Simulation summary

When InLiFr2As2 in No. 72 is calculated with r2SCAN+rVV10, the modulus of the arsenic nuclear quadrupole coupling e²Qq/h is 96.0 MHz and the highest-frequency As NQR line is 48.1 MHz.
We ran hybrid DFT (HSE06) on bismuth chromite in No. 62 and found that its computed band gap is 3.30 eV. In experiments on BiCrO3 (C2/c), the band gap is 2.7 eV (approximate value).
We ran r2SCAN+rVV10 on PuU2K2Se6 in No. 12 and found that its average K Bader charge is 0.81 e, its average U Bader charge is 1.93 e, its average Pu Bader charge is 1.73 e and its average Se Bader charge is -1.20 e.
When CsCl-type MgLi is calculated with DFT (r2SCAN), the wavelength of the reflectance dip is 720 nm and the reflectivity at the bottom of the spectral dip is 63 %.
We ran DFT (r2SCAN) on IrCuSr3O6 in No. 15 and found that its pressure derivative of the band gap is -1.8 meV/GPa, its computed bandgap volume deformation potential α_V is 0.20 eV, its computed V(∂E_g^dir/∂V) is 0.20 eV, its d ln M/d ln V is 0.24 and its hydrostatic bulk modulus is 110 GPa.
When Pb2BaSb2 in No. 166 is calculated with r2SCAN+rVV10, the main component V_zz of the EFG tensor at Sb is -10.1 ×10²¹ V/m², the EFG asymmetry (Sb) is 0.00, the modulus of the antimony nuclear quadrupole coupling e²Qq/h is 132 MHz and the highest-frequency Sb NQR line is 39.6 MHz.
When Y2GeO7C in No. 2 is calculated with DFT (r2SCAN), the ΔH_f is -2.77 eV/atom.
We ran r2SCAN+rVV10 on SnRbSeS2 in No. 2 and found that its centre of gravity of the occupied Se 4p states with respect to the top of the valence band is -2.42 eV, its n(S 3p) per atom summed over filled states is 4.8 and its centre of gravity of the occupied S 3p states with respect to the top of the valence band is -1.98 eV.
When ScCe2Rb3S6 in No. 12 is calculated with r2SCAN+rVV10, the ΔE_hull is 22 meV/atom, the cohesive energy of the solid is 4.89 eV/atom and the crystallographic density D_x is 3.86 g/cm^3.
We ran DFT (r2SCAN) on Hf2NbSi2 in P4/mbm and found that its single-crystal elastic constant C11 is 343 GPa, its single-crystal elastic constant C12 is 87.4 GPa, its single-crystal elastic constant C13 is 103 GPa, its single-crystal elastic constant C33 is 252 GPa, its single-crystal elastic constant C44 is 135 GPa and its single-crystal elastic constant C66 is 113 GPa.
When GaIr2CaGe in No. 129 is calculated with DFT (r2SCAN), the bulk resistivity times mean free path along the axis where the product is largest is 23.2 ×10⁻¹⁶ Ω m².
We ran r2SCAN+rVV10 on NaKCsAs in No. 164 and found that its average Cs Bader charge is 0.60 e, its average K Bader charge is 0.70 e, its average Na Bader charge is 0.75 e and its average As Bader charge is -2.05 e.
When ordered LaTe0.8S0.2 in No. 139 is calculated with r2SCAN+rVV10, the unscreened plasma energy of the conduction electrons is 3.77 eV, the minimum unscreened plasma energy over polarizations is 2.42 eV, the energy of the lowest-lying plasmon is 10.97 eV, the solar energy absorption of an opaque layer is 53 %, the fraction of daylight transmitted by a 10-nm-thick film is 71 % and the spectral width of the indefinite-permittivity range is 0.00 eV.
We ran r2SCAN+U on Mn4La3BaO12 in No. 229 and found that its bare plasma frequency ω_pl is 3.29 eV, its rms Fermi velocity ⟨v_F²⟩^(1/2) is 8.03 ×10⁵ m/s, its resistivity–mean free path product (ρλ) is 37.0 ×10⁻¹⁶ Ω m² and its current spin polarization is 100 %.
When Pd8AsTe2 in No. 12 is calculated with DFT (r2SCAN), the spectral width of the indefinite-permittivity range is 0.00 eV and the interband ε_2 averaged over 800–2500 nm is 33.
When RaSrAs6 in Cm is calculated with r2SCAN+rVV10, the ΔH_f is -0.71 eV/atom.